DFT results

Calculations on VTiC2 [Pmmm, No. 47] with PBEsol yield a calculated band gap of 0.00 eV. In the lab, unstrained CdTe (F-43m) shows a band gap of 1.49 eV (300 K). With PBEsol, we obtain for CdTe [P6422] (-2% uniaxial strain along [0001]) a calculated band gap of 0.00 eV. With PW91, we obtain for Hf2PbBaO6 [P4/mmm, No. 123] a calculated band gap of 3.38 eV. In the lab, Ru2Si3 (P-4c2) shows a band gap of 0.44 eV (tetragonal (high-temperature), high-temperature phase, from resistivity, resistivity vs temperature). With HSE06, we obtain for tetragonal Ru2Si3 a calculated band gap of 0.88 eV. Calculations on a sheet of MoTe2 (-1% uniaxial strain in its plane, at right angles to a shortest lattice vector) with LDA yield a calculated band gap of 0.00 eV. Calculations on ordered AlP0.5As0.5 [Pmn21, No. 31] with HSEsol yield a calculated band gap of 2.31 eV. Experiment gives unstrained PbCl2 (orthorhombic, Pnma) a band gap of 4.88 eV (298 K). Calculations on PbCl2 [Fm-3m] (-3% uniaxial strain along [110]) with LDA yield a calculated band gap of 2.96 eV. With GW (G₀W₀@PBE), we obtain for Ga2SeS [R3m] a calculated band gap of 2.11 eV. Calculations on GeSSe [Pc, No. 7] with PBE+D3(BJ) yield a calculated band gap of 1.78 eV. Calculations on MnNi6O8 [R-3m, No. 166] (-0.5% biaxial strain in the (0001) plane) with PBE (remark: doubtful) yield a calculated band gap of 0.92 eV. Calculations on SnAuAg2 [P3m1, No. 156] with SCAN yield a calculated band gap of 0.00 eV. With PBEsol, we obtain for Hf2ZrSiO8 [C222] a calculated band gap of 3.97 eV.